Calculated properties

## coincidence interface of tetragonal MoSi2(110) with N-terminated WC-type TaN(0001), commensurate 4:9 interface supercell, rotated 0.1°, TaN strained 2.8%/2.5%
r2SCAN+rVV10 results
remark: not checked against measurements; an idealized interface
work of separation for cohesive failure in the MoSi2, leaving its interfacial layer bonded to the other side: 4.55 J/m2